First-principles data

Compound	Space group	Method	Occupation n_3d per Mn atom	Mn 3d-band center vs. VBM (occupied states) [eV]	Occupation n_2p per O atom	O 2p-band center vs. VBM (occupied states) [eV]
MnSrO3	C2/c	r²SCAN+U	4.8	-3.52	5.0	-2.16